Simulation summary

PBEsol on HSE06 geometries gives a Cd atom occupying an Al lattice site (CdAl) in sapphire (Al$_2$O$_3$) (charge 0, spin 1/2, about C1 symmetry, nucleus: Cd with 6 O at 2.03 to 2.23 Å, part of the defect, 2.18 Å from the atom with the most spin) (remark: the isotropic part lacks core polarization) an isotropic ¹¹¹Cd hyperfine coupling a of 193 MHz and an axial ¹¹¹Cd hyperfine coupling b (A∥ = a + 2b) of -54.9 MHz.